Computed values

DFT (PBEsol) predicts that the (101) surface of ZnGa2S4 (I-42m) (4.6 Å film) has a mean NN distance of 2.186 Å, an extent of the slab's atomic coordinates along the surface normal of 3.739 Å and a shortest interatomic contact of 2.133 Å.

rev-vdW-DF2 gives a nanosheet of 2H-tungsten ditelluride (P6₃/mmc) (layer number N = 1) a mean NN distance of 2.735 Å, a height difference Δz between the highest and lowest atoms of 3.636 Å and a length of lattice vector a of 3.538 Å.

DFT-LDA predicts that the (111) surface of In (Fm-3m) (10.7 Å film) has a mean NN distance of 3.185 Å, an extent of the slab's atomic coordinates along the surface normal of 7.743 Å and a shortest interatomic contact of 3.161 Å.

DFT (PBE) gives an AuGa(100) slab (Pnma) (film thickness 6.2 Å) a mean NN distance of 2.644 Å, an extent of the slab's atomic coordinates along the surface normal of 5.072 Å and a shortest interatomic contact of 2.638 Å.

DFT (PBEsol) predicts that a slab model of the (001) surface of tantalum disilicide (about 8 Å thick, with germanium in place of the outermost silicon) has a mean NN distance of 2.650 Å, a height difference Δz between the highest and lowest atoms of 6.670 Å and a dNN between a substituted site and the rest of the film of 2.652 Å.

PBE+D3(BJ) gives a sheet of HfSeS (P3m1) (4 layers) a mean NN distance of 2.585 Å, a height difference Δz between the highest and lowest atoms of 21.04 Å and an average spacing between neighboring layers of 5.974 Å.

r2SCAN meta-GGA predicts that a Pb₄S₂SeTe(100) slab (C2/m) (film thickness 14.1 Å) has a mean NN distance of 2.823 Å, an extent of the slab's atomic coordinates along the surface normal of 14.04 Å and a shortest interatomic contact of 2.623 Å.

DFT (PBE) predicts that a CoNiCu(112̄0) slab (P3m1) (film thickness 5.0 Å) has a mean NN distance of 2.399 Å, an extent of the slab's atomic coordinates along the surface normal of 3.735 Å and a shortest interatomic contact of 2.358 Å.

DFT (PBE) gives a slab model of the (110) surface of CoTi (about 8 Å thick, with platinum in place of the outermost titanium) a mean NN distance of 2.519 Å, a height difference Δz between the highest and lowest atoms of 6.419 Å and a dNN between a substituted site and the rest of the film of 2.579 Å.

r2SCAN meta-GGA predicts that a S-MgCuAl₂(001) slab (film thickness 14.1 Å) has a mean NN distance of 2.526 Å, an extent of the slab's atomic coordinates along the surface normal of 13.27 Å and a shortest interatomic contact of 2.467 Å.

r2SCAN meta-GGA gives a CoNi₂Si₆(100) slab (Immm) (film thickness 5.7 Å) a mean NN distance of 2.288 Å, an extent of the slab's atomic coordinates along the surface normal of 3.827 Å and a shortest interatomic contact of 2.255 Å.

DFT (PBE) gives the (11-20) surface of NaBiSeTe (R3m) (6.5 Å film) a mean NN distance of 2.871 Å, an extent of the slab's atomic coordinates along the surface normal of 4.572 Å and a shortest interatomic contact of 2.608 Å.

DFT (PBEsol) predicts that a nanosheet of Sb₂Se₂S has a mean NN distance of 2.580 Å, a height difference Δz between the highest and lowest atoms of 6.870 Å, a length of lattice vector a of 3.889 Å, a lattice parameter b of 14.10 Å, a mean S NN distance of 2.506 Å and a mean Se NN distance of 2.637 Å.

DFT (PBEsol) predicts that an Al₂Cu(110) slab (Pmmm) (film thickness 6.5 Å) has a mean NN distance of 2.628 Å, an extent of the slab's atomic coordinates along the surface normal of 4.516 Å and a shortest interatomic contact of 2.592 Å.

DFT (PBEsol) predicts that the (110) surface of zinc-blende CdTe (F-43m) (6.9 Å film) has a mean NN distance of 2.768 Å, an extent of the slab's atomic coordinates along the surface normal of 4.964 Å and a shortest interatomic contact of 2.756 Å.

DFT (PBE) predicts that a GaVC₂(101̄0) slab (P6₃mc) (film thickness 8.6 Å) has a mean NN distance of 1.895 Å, an extent of the slab's atomic coordinates along the surface normal of 7.684 Å and a shortest interatomic contact of 1.723 Å.